Relaxed structures from a DFT study of the reaction SiH3Cl* → SiH3* + Cl* on Si-terminated tetragonal MoSi2(112) precovered with 3.6 (Cp) per nm²

They can include metastable forms and reference structures, such as a clean host or a free molecule. Learned potentials proposed many of the starting structures, and made any amorphous part.

A slab (C30H30Mo32Si80), relaxed in rev-vdW-DF2 with the first 64 atoms held:
172
Lattice="12.8556 0 0 -0.0108 12.8556 0 0 0 27.5" pbc="T T F"
Si 0.033 0.033 6
Si 6.461 0.033 6
Si 3.244 3.247 6
Si 9.672 3.247 6
Si 0.028 6.461 6
Si 6.456 6.461 6
Si 3.239 9.675 6
Si 9.667 9.675 6
Si 4.03 0.817 6.673
Si 10.458 0.817 6.673
Si 0.814 4.031 6.673
Si 7.242 4.031 6.673
Si 4.025 7.245 6.673
Si 10.453 7.245 6.673
Si 0.808 10.459 6.673
Si 7.236 10.459 6.673
Mo 1.63 1.631 7.321
Mo 8.058 1.631 7.321
Mo 4.841 4.845 7.321
Mo 11.269 4.845 7.321
Mo 1.624 8.059 7.321
Mo 8.052 8.059 7.321
Mo 4.836 11.273 7.321
Mo 11.263 11.273 7.321
Si 5.657 2.445 7.968
Si 12.085 2.445 7.968
Si 2.44 5.659 7.968
Si 8.868 5.659 7.968
Si 5.652 8.873 7.968
Si 12.079 8.873 7.968
Si 2.435 12.087 7.968
Si 8.863 12.087 7.968
Si 0.015 0.015 8.641
Si 6.443 0.015 8.641
Si 3.226 3.229 8.641
Si 9.654 3.229 8.641
Si 0.01 6.443 8.641
Si 6.438 6.443 8.641
Si 3.221 9.657 8.641
Si 9.649 9.657 8.641
Mo 4.042 0.829 9.289
Mo 10.47 0.829 9.289
Mo 0.826 4.043 9.289
Mo 7.253 4.043 9.289
Mo 4.037 7.257 9.289
Mo 10.465 7.257 9.289
Mo 0.82 10.471 9.289
Mo 7.248 10.471 9.289
Si 1.642 1.643 9.937
Si 8.069 1.643 9.937
Si 4.853 4.857 9.937
Si 11.281 4.857 9.937
Si 1.636 8.071 9.937
Si 8.064 8.071 9.937
Si 4.847 11.285 9.937
Si 11.275 11.285 9.937
Si 5.639 2.427 10.609
Si 12.066 2.427 10.609
Si 2.422 5.641 10.609
Si 8.85 5.641 10.609
Si 5.633 8.855 10.609
Si 12.061 8.855 10.609
Si 2.417 12.069 10.609
Si 8.845 12.069 10.609
Mo 6.442 0.02 11.25
Mo 0.011 6.447 11.244
Mo 9.647 9.657 11.248
Mo 0.008 0.01 11.255
Mo 3.227 3.232 11.265
Mo 9.649 3.232 11.256
Mo 6.443 6.444 11.256
Mo 3.226 9.652 11.255
Si 10.454 7.235 11.846
Si 7.23 10.453 11.842
Si 4.025 0.819 11.865
Si 10.458 0.804 11.863
Si 0.819 4.022 11.872
Si 7.239 4.022 11.872
Si 4.013 7.244 11.87
Si 0.802 10.45 11.861
Si 11.285 4.838 12.742
Si 8.048 8.063 12.713
Si 4.821 11.293 12.745
Si 1.635 1.637 12.78
Si 8.05 1.637 12.754
Si 4.831 4.845 12.752
Si 1.635 8.079 12.778
Si 11.261 11.287 12.774
Mo 12.056 2.414 13.125
Mo 2.413 5.638 13.146
Mo 12.043 8.845 13.144
Mo 2.401 12.055 13.112
Mo 8.817 12.057 13.139
Mo 5.627 2.426 13.153
Mo 8.842 5.62 13.16
Mo 5.621 8.836 13.157
Si 0.028 0.064 13.848
Si 9.663 3.255 13.834
Si 0.04 6.494 13.822
Si 6.445 6.451 13.828
Si 9.648 9.701 13.849
Si 6.423 0.082 13.861
Si 3.225 3.28 13.882
Si 3.236 9.689 13.852
Si 10.339 7.279 14.3
Si 7.129 10.498 14.292
Si 3.908 0.833 14.445
Si 10.29 0.885 14.451
Si 0.605 4.149 14.474
Si 7.133 4.058 14.506
Si 3.999 7.194 14.492
Si 0.7 10.515 14.461
H 4.476 11.194 16.228
H 10.671 12.32 16.305
C 3.789 0.508 16.378
C 10.347 0.519 16.358
H 12.168 3.534 16.41
C 7.447 3.942 16.421
C 0.263 4.095 16.41
C 4.253 7.192 16.433
C 0.776 10.289 16.41
H 2.706 0.335 16.497
H 7.596 2.846 16.501
H 6.503 7.552 16.545
H 0.004 8.149 16.454
H 1.856 10.1 16.54
H 9.633 4.587 16.557
H 8.119 0.184 16.703
H 4.214 6.112 16.652
C 4.637 12.183 16.652
H 1.724 2.396 16.822
C 5.506 7.876 16.833
C 12.761 9.162 16.834
H 12.326 1.463 16.939
C 8.616 4.706 16.928
H 12.246 6.13 16.918
C 9.03 0.683 17.027
H 2.128 7.748 17.011
C 11.261 1.381 17.136
C 1.395 3.402 17.073
H 5.291 4.083 17.143
C 0.174 5.397 17.106
C 3.183 7.993 17.077
C 4.375 1.587 17.195
H 3.967 2.591 17.244
C 0.27 11.443 17.188
H 0.705 12.439 17.161
C 6.314 4.431 17.252
C 5.639 12.568 17.499
C 5.195 8.957 17.601
C 11.829 9.626 17.714
C 5.484 1.113 17.83
C 3.755 9.032 17.755
C 8.206 5.535 17.927
C 12.063 11.041 17.944
H 6.443 11.932 17.87
C 1.936 4.239 18.007
C 1.167 5.468 18.04
H 5.906 9.661 18.031
C 9.176 1.56 18.061
C 10.557 2.002 18.123
C 6.777 5.36 18.131
H 11.033 9.041 18.175
H 3.228 9.798 18.325
H 6.142 1.692 18.476
H 8.839 6.219 18.493
H 2.79 4.023 18.649
H 11.482 11.675 18.614
H 8.391 1.907 18.732
H 1.354 6.3 18.718
H 10.954 2.717 18.844
H 6.178 5.911 18.855
